Computed values

## LiInNCl (R3m)
GW (G₀W₀@PBE) results
calculated band gap: 1.8 eV

## CaGd2Se4 (Pnma)
PBE+U results
largest spin moment on one atom: 6.870 μB